Simulation summary

| Formula | Space group | Functional | Remark | Result |
|---|---|---|---|---|
| AlInCaF6 | P312 | r2SCAN | signs depend on the cell's orientation | Pockels coefficient (r22) -0.43 pm/V; Pockels coefficient (r41) 0.33 pm/V |
| BeCu2SiS4 | I-42m | r2SCAN | signs depend on the cell's orientation | Pockels coefficient (r41) 0.15 pm/V |
| MgCu2SiS4 | I-42m | r2SCAN | signs depend on the cell's orientation | Pockels coefficient (r63) 0.09 pm/V |
| metanatrolite (Al2Na2Si3O10) | C2 | r2SCAN | signs depend on the cell's orientation | Pockels coefficient (r22) -0.02 pm/V |
| cubic BN | - | r2SCAN | signs depend on the cell's orientation | Pockels coefficient (r41) 0.11 pm/V |
| MgSe | R3m | r2SCAN and r2SCAN+rVV10 | signs depend on the cell's orientation | Pockels coefficient (r13) -0.05 pm/V; Pockels coefficient (r51) 0.01 pm/V |
| Nb3Sb2Te5 | I-43m | r2SCAN | signs depend on the cell's orientation | Pockels coefficient (r41) 0.03 pm/V |
| BeMgSe2 | Cm | r2SCAN | signs depend on the cell's orientation | Pockels coefficient (r31) 0.08 pm/V; Pockels coefficient (r53) -0.06 pm/V |
| HfTi2Pd4Sb4 | I-42m | r2SCAN | signs depend on the cell's orientation | Pockels coefficient (r41) 0.06 pm/V; Pockels coefficient (r63) -0.05 pm/V |
| ZnSiN2 | I-42d | r2SCAN | signs depend on the cell's orientation | Pockels coefficient (r41) -0.34 pm/V; Pockels coefficient (r63) -0.25 pm/V |